Simulation summary

crystal; symmetry; theory; remark; site magnetic moment (max.) [μ_B]; saturation magnetization [T]; energy by which FM order is favored over the best competing order [meV per magnetic atom]
Fe(OH)3·H2O; R3; r²SCAN+U+rVV10; the magnetic order is undecided; 4.04; 0.23; -82